[DD-r²SCAN] zinc-blende GaSb in F-43m, Be on Ga's site, in its lowest form at each charge (remark: not checked against measurements): isotropic principal value of the elastic dipole (positive if it expands the crystal) (charge -1, Fermi level at the valence band top) = -5.4 eV
[RPBE] rock-salt TaC in Fm-3m, Fe on Ta's site (remark: not checked against measurements): isotropic principal value of the elastic dipole (positive if it expands the crystal) = -3.7 eV
[DD-r²SCAN] ZnSe, lead replacing zinc (PbZn), in its lowest form at each charge (remark: not checked against measurements): isotropic principal value of the elastic dipole (positive if it expands the crystal) (charge +2, Fermi level at the valence band top) = 10.3 eV
[r2SCAN meta-GGA] AlAs, zinc at an interstitial site (Zn_i), in the lowest form on its migration path (remark: a rival form or path lies close; not checked against measurements): isotropic principal value of the elastic dipole (positive if it expands the crystal) (charge 0) = 6.0 eV
[r2SCAN meta-GGA] CdTe, iodine replacing tellurium (ITe), in its lowest form at each charge (remark: not checked against measurements): isotropic principal value of the elastic dipole (positive if it expands the crystal) (charge +1, Fermi level at the valence band top) = 3.6 eV